DFT results

| crystal | case | theory | remark | result |
|---|---|---|---|---|
| interstitial carbon close to the interface of SiO₂ with the (11̄00) face of 4H-SiC | 6.2 Å from interface 2 inside 4H-SiC, 1 C + 2 Si bonds in charge state +2, 4 Si bonds in charge state -2 | HSE | one site in one model; its depth differs with its charge; this method missed its lab check | E(0/-1) − E_V in terms of the 4H-SiC valence band edge 2.29 eV; depth of the 0/-1 charge transition level below the conduction band edge of 4H-SiC 0.85 eV; 0/-1 trap level above the valence band edge of amorphous SiO₂ 4.78 eV; E_c − E(0/-1), amorphous SiO₂ 2.69 eV |
| C substituting for Si close to the interface between Al₂O₃ and 4H-SiC(0001) | depth 3.4 Å in 4H-SiC from interface 1, Si-face (0001) 4H-SiC/Al₂O₃, 4-fold C-coordinated site | TASK | one site in one model; one charge is only metastable; the same calculation in HSE06 missed its lab check | E(+1/0) − E_V in terms of the 4H-SiC valence band edge -0.56 eV; E(0/-1) − E_V in terms of the 4H-SiC valence band edge 3.34 eV; E(0/-2) − E_V in terms of the 4H-SiC valence band edge 3.09 eV |